reactant complex of the gas-phase oxidative addition Ir(EtCp)(CO) + HCl → IrH(EtCp)Cl(CO), on the triplet surface
functional: ωB97X-D3(BJ)
Cl-H distance (bond that the reaction breaks): 1.33 Å
Cl-H Mayer bond order (bond that the reaction breaks): 0.82
Ir-Cl distance (bond that the reaction forms): 3.52 Å
Ir-Cl Mayer bond order (bond that the reaction forms): 0.07
Ir-H distance (bond that the reaction forms): 2.20 Å
Ir-H Mayer bond order (bond that the reaction forms): 0.17